Calculated properties

Compound  Symmetry  Method  Volume per atom [Å3/atom]
tetragonal Sn2ZnCuCa  I-4m2  r²SCAN  22
tetragonal Sn3Rh4Ca2Sb  P-4m2  r²SCAN  21
tetragonal SnTiZrO6  P4_2nm  r²SCAN  12
monoclinic HfPbSi2O7  C2  r²SCAN  13